DFT results

LaAgMo2O8 in I-4, +3% (001) biaxial strain, out-of-plane dimension fixed by r2SCAN → energy relative to the unstrained cell 13.71 meV/atom, mean in-plane stress, positive in tension 4.782 GPa
Sr3Ti2ZrO9 in P-3m1, under biaxial strain of +2.4% in the (0001) plane by PBEsol → energy relative to the unstrained cell 14.44 meV/atom, mean in-plane stress, positive in tension 7.535 GPa
Mg7S2Se3Te2 in R3m, -1% biaxial strain in the (0001) plane by PBEsol → energy relative to the unstrained cell 1.358 meV/atom, mean in-plane stress, positive in tension -0.815 GPa
CdZn2S3 in I-4m2, under biaxial strain of +1.5% in the (001) plane by r2SCAN → energy relative to the unstrained cell 2.052 meV/atom, mean in-plane stress, positive in tension 1.087 GPa